DFT results

Within GGA-PBEsol, Ag4BC in P4/mmm is found to have an a-axis lattice constant of 3.912 Å, a lattice parameter c of 5.532 Å, a ρ of 8.910 g cm⁻³ and a nearest-neighbor distance averaged over all atoms of 2.391 Å.
RbRhTe2 in R-3m was studied in r²SCAN (remark: doubtful: two programs disagree under PBEsol), where its CBM effective mass equals 0.23 m0.
Bi3AuCu2Sr6 in Immm (with the lattice vectors of Ca6Cu2AuBi3) was studied in HISS, where its computed minimum vertical band gap equals 0.574 eV.
AlMg2AgO4 in I-42m was studied in GGA-PBEsol, where its B0 equals 124 GPa.
Within GGA-PBEsol, Zr4Pt4PbGeSn2 in Cm (remark: doubtful) is found to have a CBM effective mass of 0.88 m0.
Within r²SCAN, B7N5P2 in I-4m2 is found to have a computed band gap of 0.97 eV.
Al2GaSb3 in C222 was studied in r²SCAN, where its transverse elastic wave velocity in the polycrystal equals 2.674 km s⁻¹ and its θD^el equals 286.5 K.
Within r²SCAN, Nb5Hf in Cmmm is found to have a density of states within about 0.2 eV of the Fermi energy of 1.489 states/eV per atom, a polycrystalline shear modulus in the Voigt-Reuss-Hill approximation of 29.72 GPa, a Young's modulus E in the Hill approximation of 83.88 GPa, a Poisson's ratio νH in the Hill approximation of 0.411, a longitudinal sound velocity vl (polycrystalline) of 4.542 km s⁻¹ and a transverse elastic wave velocity in the polycrystal of 1.764 km s⁻¹.
Within HSE06, CuPd2Zr in I4/mmm (remark: without LO-TO splitting) is found to have an ω_max(Γ) of 197 cm^-1.
Within r²SCAN, Ga2ZnSiAs4 in I-42m (biaxial ε∥ = +2%, (100) plane) is found to have a volume per atom of 22.6 A^3/atom.
Rb2AsCl5 in I4mm was studied in PET-MAD-S 1.6 (machine-learned potential), where its formation energy from the elements equals -1.58 eV per atom.
CuPt2Y in P4/mmm was studied in r²SCAN, where its volume per atom equals 16.7 A^3/atom.
Within HISS, InPdMg5 in P4/mmm is found to have a lowest optical phonon frequency at Γ (imaginary shown as negative) of 97.29 cm^-1.
ZnCd2S3 in P3m1 was studied in GGA-PBEsol (remark: without LO-TO splitting), where its ω_max(Γ) equals 325 cm^-1.
In the lab, Ta2O5 (phase not stated) shows a band gap of 3.85 eV (crystalline). Within HISS, B-Ta2O5 is found to have a computed band gap of 5.51 eV.
Zn2Hg2SeS3 in P1 was studied in GGA-PBEsol, where its transverse elastic wave velocity in the polycrystal equals 1.623 km s⁻¹ and its θD^el equals 191.8 K.
Ga2ZnGeO6 in P-3m1 was studied in LDA, where its lowest optical phonon frequency at Γ (imaginary shown as negative) equals 50.72 cm^-1.
ScFrSe2 in R-3m was studied in HISS, where its lowest optical phonon frequency at Γ (imaginary shown as negative) equals 52.26 cm^-1.
Within AM05, SnHgAg2S3Se in Cm (+2% [010] uniaxial strain, lateral dimensions fixed) is found to have a strain energy Es of 2.279 meV/atom and a longitudinal stress in uniaxial tension (+) or compression (−) of 1.503 GPa.
Within LDA, Co8B3C in P422 is found to have a net magnetization of 0.49 Bohr magnetons per atom.
TiW3 in Immm was studied in GGA-PBEsol, where its density of states within about 0.2 eV of the Fermi energy equals 0.722 states/eV per atom and its avg. Fermi velocity vF equals 4.600 10⁵ m/s.
FeInF6 in P-1 was studied in GGA-PBEsol, where its volume per atom equals 14.2 A^3/atom.
TiCdLiNaO4 in I-4 (biaxial ε∥ = -3%, (001) plane) was studied in r²SCAN (remark: without LO-TO splitting), where its ω_max(Γ) equals 742 cm^-1.
Within GGA-PBEsol, Lu3C2 in P-3m1 is found to have a lowest optical phonon frequency at Γ (imaginary shown as negative) of 52.18 cm^-1.
In2BiRbCl6 in R3 was studied in SevenNet-l3i5 (machine-learned potential), where its volume per atom equals 37.5 A^3/atom.
InAl3Te4 in I-42m was studied in LDA (remark: doubtful: the cell and its end members may not have kept one structure), where its energy of mixing ΔE_mix (reference states: InTe and AlTe, both in space group I4/mcm) equals 86.46 meV/atom.
Within HSE12s, AuSrH3 in R3m is found to have a volume per atom of 14.6 A^3/atom.
Within r²SCAN, NbTaAs4 in Cm is found to have a minimum first-shell coordination distance d_min of Ta of 2.662 Å and a distance from Ta to its farthest first-shell neighbor of 3.418 Å.
InAl3N3As in Pm (at 16 GPa) was studied in GGA-PBEsol, where its volume per atom equals 12.7 A^3/atom.
Within TM, Pt2AgGa2 in P-3m1 is found to have a formation energy from the elements of -0.35 eV per atom.
Within LDA, Sn2Si8GeC in Cm (remark: doubtful: it includes the strain energy of another functional's geometry) is found to have a formation energy from the elements of 0.19 eV per atom.
Ca3Li2Al in P4/mmm was studied in r²SCAN, where its computed band gap equals 0.00 eV.